Computed values

Within r²SCAN, Sr6Pd2Zn [No. 162] is found to have a shortest Sr–Pd bond length of 3.04 Å and a shortest Sr–Zn bond length of 3.24 Å. Sr2Au4AlSn3 [No. 115] was studied in r²SCAN, where its R at λ = 450 nm equals 49 %, its R at λ = 550 nm equals 57 %, its R at λ = 633 nm equals 56 % and its R at λ = 650 nm equals 56 %. Within r²SCAN shifted to the HSE06 gap, europium hydride chloride [No. 129] is found to have an ordinary refractive index at 589 nm of 2.20 and a refractive index along the c axis at 589 nm of 2.08. Within r²SCAN, Ti2Pd6Pt [No. 12] is found to have an ε″ (interband, 0.5 eV) of 53, an ε″ (interband, 0.75 eV) of 51, an ε″ (interband, 1 eV) of 43, an ε″ (interband, 1.25 eV) of 36, an ε″ (interband, 1.5 eV) of 35 and an ε″ (interband, 2 eV) of 40.